Computed values

We ran DFT (PBEsol) on Si substituting for Ga (SiGa) (5-fold site) in orthorhombic Cu$_4$Ga$_3$La$_2$Sn (C222) (substitution level 1/9) and found that its density of states within about 0.4 eV of the Fermi level is 0.514 states/eV per atom.
When the (010) rhombohedral ordered Mg$_{0.2}$Hg$_{0.8}$Te surface (R3m) (slab thickness = 9.2 Å) is calculated with optPBE-vdW, the computed smallest direct gap is 0.888 eV.
When the (11-20) surface of Na4CdAs2 (R-3m) (5.1 Å film) is calculated with DFT (PBEsol), the ionization energy is 3.18 eV.
We ran hybrid DFT (HSE06) on orthorhombic Mg$_2$PdPt (Cmmm) and found that its density of states within about 0.4 eV of the Fermi level is 0.198 states/eV per atom.